Within hybrid DFT (HSE06), Si on C's site near the interface of SiO2 on 4H-SiC(1-100) (1.0 Å into the 4H-SiC from interface 2, at a site bonded to 4 Si) (remark: one site in one model; one charge is only metastable; its rebonding leaves an atom further out short of a bond; this method missed its lab check; includes rebonding) is found to have a vertical transition level for charge +2 to +1 above the VBM of 4H-SiC of 1.84 eV, a lattice relaxation energy following the vertical +2 → +1 transition of 1.85 eV and a mass-weighted distortion ΔQ (+2/+1) of 4.3 amu^½ Å.